Simulation summary

crystal & case & functional & remark & result \\
\hline
gas-phase reaction Sr(NEt2)2 → Sr(NHEt)(NEt2) + C2H4 & - & ωB97M-V//PBE0-D3(BJ) & not checked against measurements & reaction enthalpy at 298 K 83.6 kJ/mol; Gibbs energy of reaction at 298 K and 1 bar 37 kJ/mol; Gibbs energy of reaction at 500 K and 1 bar 4 kJ/mol; Gibbs energy of reaction at 700 K and 1 bar -28 kJ/mol \\
the gas-phase ligand exchange MoO2Cl2 + SiH2I2 → MoO2ClI + SiH2ClI & - & ωB97M-V//ωB97X-D3(BJ) & not checked against measurements & reaction enthalpy at 298 K -13.3 kJ/mol; Gibbs energy of reaction at 100 °C and 1 bar -17.7 kJ/mol; Gibbs energy of reaction at 200 °C and 1 bar -18.9 kJ/mol; Gibbs energy of reaction at 300 °C and 1 bar -20.1 kJ/mol; Gibbs energy of reaction at 400 °C and 1 bar -21.3 kJ/mol \\
gas-phase protolysis Ru(EtCp)(dmpd) + CH3OH → Ru(CH3O)(dmpd) + EtCpH & EtCpH: 1-ethylcyclopentadiene, dmpd: 2,4-dimethylpentadienyl & ωB97M-V//ωB97X-D3(BJ) & this method missed its lab check on transition metals' reaction enthalpies & reaction enthalpy at 298 K 218.4 kJ/mol; Gibbs energy of reaction at 100 °C and 1 bar 203.9 kJ/mol; Gibbs energy of reaction at 200 °C and 1 bar 200.5 kJ/mol; Gibbs energy of reaction at 300 °C and 1 bar 197.3 kJ/mol; Gibbs energy of reaction at 400 °C and 1 bar 194.2 kJ/mol \\
gas-phase reaction HfCpCl3 + SiH(NH2)3 → HfHCpCl2 + SiCl(NH2)3 & second reactant: a molecular model of a hydride on nitride; surface modeled: silicon nitride & PBE0-D3(BJ)//ωB97X-D3(BJ) & not checked against measurements & reaction enthalpy at 298 K 74.4 kJ/mol \\
gas-phase reaction Ru(cod)(CO)3 → Ru(cod)(CO)2 + CO & cod: 1,5-cyclooctadiene & PBE0-D3(BJ) & the same calculation in ωB97M-V missed its lab check & reaction enthalpy at 298 K 150.1 kJ/mol; reaction entropy at 298 K and 1 bar 157 J/(mol K) \\
gas-phase reaction Si(NHiPr)(OMe)3 → SiH(OMe)3 + HN=CMe2 & - & PBE0-D3(BJ) & not checked against measurements & reaction enthalpy at 298 K 159.9 kJ/mol; reaction entropy at 298 K and 1 bar 187 J/(mol K) \\
gas-phase reaction ZnCl(NHEt) → ZnCl(NH2) + C2H4 & - & CCSD(T)//PBE0-D3(BJ) & not checked against measurements & reaction enthalpy at 298 K 61.7 kJ/mol \\
the gas-phase silylation SiH(N(CH3)2)3 + SiH4 → CH3N(CH3)SiH(SiH3)N(CH3)CH3 + HN(CH3)2 & - & PBE0-D3(BJ)//ωB97X-D3(BJ) & not checked against measurements & reaction enthalpy at 298 K 68.7 kJ/mol \\
the gas-phase insertion Ga(CH3)3 + SiH2 → Ga(SiH2CH3)(CH3)2 & - & CCSD(T)//ωB97X-D3(BJ) & - & reaction enthalpy at 298 K -237.2 kJ/mol \\
gas-phase reaction RhO2 → RhO + O & - & ωB97M-V//PBE0-D3(BJ) & not checked against measurements & reaction enthalpy at 298 K 363.4 kJ/mol \\
gas-phase reaction BH2N(CH3)2 → CH3NCH2 + BH3 & - & PBE0-D3(BJ) & not checked against measurements & reaction enthalpy at 298 K 274.0 kJ/mol; reaction entropy at 298 K and 1 bar 159 J/(mol K) \\
the gas-phase abstraction Al(CH3)3 + CH3 → Al(CH2)(CH3)2 + CH4 & - & CCSD(T)//ωB97X-D3(BJ) & - & reaction enthalpy at 298 K -28.3 kJ/mol \\
the gas-phase reaction Ti(CH3CH(CH3)O)4 → TiH(CH3CH(CH3)O)3 + CH3C(CH3)O & - & r2SCAN+rVV10//PBE0-D3(BJ) & not checked against measurements & reaction enthalpy at 298 K 207.6 kJ/mol \\
gas-phase reaction MoHBr4 → MoBr3 + HBr & - & r2SCAN-D4//PBE0-D3(BJ) & not checked against measurements & reaction enthalpy at 298 K 84.5 kJ/mol \\
the gas-phase reaction cyclo[CH2CH2CH2CH2CH2CH2] → cyclo[CH2CH2CH2CH2CH2CH] + H & - & CCSD(T)//PBE0-D3(BJ) & - & reaction enthalpy at 298 K 413.8 kJ/mol \\
gas-phase reaction TiEt4 + HF → TiEt3F + C2H6 & - & ωB97M-V//PBE0-D3(BJ) & not checked against measurements & reaction enthalpy at 298 K -236.9 kJ/mol; Gibbs energy of reaction at 298 K and 1 bar -235 kJ/mol; Gibbs energy of reaction at 500 K and 1 bar -234 kJ/mol; Gibbs energy of reaction at 700 K and 1 bar -232 kJ/mol \\